Calculated properties

Ru at the Rh Σ3 (112)[1-10] symmetric tilt GB (fcc), segregation site: most open Rh, boundary area per solute atom = 0.71 nm² by r2SCAN (remark: this method missed its lab check) -> segregation energy from a substitutional site in bulk Rh (negative if bound) 0.14 eV
Cu at the coincidence interface of Rh(111) with O-terminated α-quartz SiO2(0001), substituting on the most open Rh site, one solute atom per 0.81 nm², matched at 13:4 surface cells, rotated by 13.9°, SiO2 strained by -1.5% and -1.5% by r2SCAN (remark: not checked against measurements; an idealized interface, with no sites tried inside the SiO2) -> segregation energy from a substitutional site in bulk Rh (negative if bound) -0.55 eV
S at the Rh/TiN coincidence phase boundary with (111) planes facing each other and Ti-terminated TiN, substitutional solute on the Rh sublattice at 1.2 Å from the interfacial plane, 1.00 nm² per solute, 16:13 supercell matching, rotation 13.9°, in-plane strain in TiN of -0.4% and -0.4% by r2SCAN (remark: not checked against measurements; an idealized interface, with no sites tried inside the TiN) -> segregation energy from a substitutional site in bulk Rh (negative if bound) -0.74 eV